Calculated properties

## hexagonal Lu4SnC2Sb (P-6m2)
hybrid DFT (HSE06) results
volume: 20.6 Å³ per atom

## orthorhombic Na2Pd3O4 (Immm)
DFT (PBEsol) results
volume: 12.1 Å³ per atom

## monoclinic MgCdSnS3 (Cm)
hybrid DFT (HSE06) results
volume: 20.9 Å³ per atom

## MgCdSeS (Pmm2)
rVV10 results
volume: 21.2 Å³ per atom